At the HSE06 level, the (110) facet of CuSnSb2 (copper tin antimonide) [I-42d] (6.5 Å thick) shows a calculated E_g of 0.00 eV. At the HISS level, the (010) facet of MgIn3Sn2 intermetallic [Cmmm] (14.3 Å thick) shows a calculated E_g of 0.00 eV. According to HSE06, Ta12Sn3Au intermetallic [Fm-3] has a calculated E_g of 0.00 eV. According to PBEsol, a thin film exposing the (110) face of SrLa2 intermetallic (~8 Å thick, outermost Sr replaced by Ca) has a calculated E_g of 0.00 eV. According to PBEsol, the (110) surface of La2RhSn4 [Amm2] (4.8 Å film) has a calculated E_g of 0.00 eV. According to PBEsol, the (11-20) facet of Ag2PdSn intermetallic [P-6m2] (7.5 Å thick) has a calculated E_g of 0.00 eV. At the PBEsol level, YAlSi [P-62m] shows a calculated E_g of 0.00 eV. According to HSE06, SrPb4Se5 [Immm] has a calculated E_g of 1.40 eV.